Simulation summary

Formula, Theory, Remark, "Harmonic-oscillator adsorption free energy at 10 Pa, 200 °C [eV]", "Harmonic-oscillator adsorption free energy at 10 Pa, 300 °C [eV]", "Harmonic-oscillator adsorption free energy at 10 Pa, 400 °C [eV]"
MoOCl2 adsorbate on Mo(321), r2SCAN+rVV10//rev-vdW-DF2, "the same calculation in rev-vdW-DF2 missed its lab check on binding energies; some starts fell apart, so it may be short-lived", -5.08, -4.78, -4.48
CH3OH adsorbate on Ru(10-15), RPBE//rev-vdW-DF2, the same calculation in rev-vdW-DF2 missed its lab check on binding energies, 0.77, 1.01, 1.24